* tetragonal VCu2LiSe4 [P-42m]: GGA-PBEsol (remark: doubtful) harmonic mean of the directional hole effective masses 0.686 m_e
* Al3P2As [C222]: GGA-PBEsol harmonic mean of the directional hole effective masses 0.305 m_e, Voigt–Reuss–Hill shear modulus 43.54 GPa, Hill-averaged Young's modulus 110.9 GPa, Poisson's ratio (Voigt–Reuss–Hill average) 0.274, empirical Vickers hardness estimate 6.575 GPa
* orthorhombic AuRbSe [Cmcm], lattice parameters set to CsAuSe values: DFT-LDA harmonic mean of the directional hole effective masses 0.760 m_e
* monoclinic ordered Mg0.25Cd0.25Zn0.5S [Cm]: optB88-vdW harmonic mean of the directional hole effective masses 0.439 m_e
* rhombohedral GaScCO [R-3m]: mBJ harmonic mean of the directional hole effective masses 0.355 m_e
* Ag3NbS2Se2 [Cmm2]: GGA-PBEsol harmonic mean of the directional hole effective masses 0.644 m_e, Voigt–Reuss–Hill shear modulus 13.72 GPa, Hill-averaged Young's modulus 35.40 GPa, Poisson's ratio (Voigt–Reuss–Hill average) 0.290, longitudinal sound speed in the polycrystalline material 3.077 km s⁻¹, transverse sound velocity v_t of the polycrystalline aggregate 1.672 km s⁻¹
* CdZn3S3Se [R3m]: GGA-PBEsol harmonic mean of the directional hole effective masses 0.352 m_e, Voigt–Reuss–Hill shear modulus 26.98 GPa, Hill-averaged Young's modulus 71.62 GPa, elastic stiffness coefficient c11 106.4 GPa, elastic stiffness coefficient c12 51.75 GPa
* tetragonal Sr4SbPBr2 [I-4m2]: MS-B86bl harmonic mean of the directional hole effective masses 0.749 m_e, enthalpy of mixing ΔH_mix from the I41/amd end members Sr2SbBr and Sr2PBr 10.93 meV per atom
* Ga3AlSbP3 [Pm]: DFT-LDA (remark: doubtful: the gap is so narrow that the bands may be inverted) harmonic mean of the directional hole effective masses 0.175 m_e
* tetragonal PbB2S4 [I422]: r2SCAN meta-GGA (remark: doubtful) harmonic mean of the directional hole effective masses 0.578 m_e
* Sr2Ag2Se3 [C2/m]: r2SCAN meta-GGA harmonic mean of the directional hole effective masses 0.423 m_e
* Li4CuNF2 [Immm]: GGA-PBEsol harmonic mean of the directional hole effective masses 0.945 m_e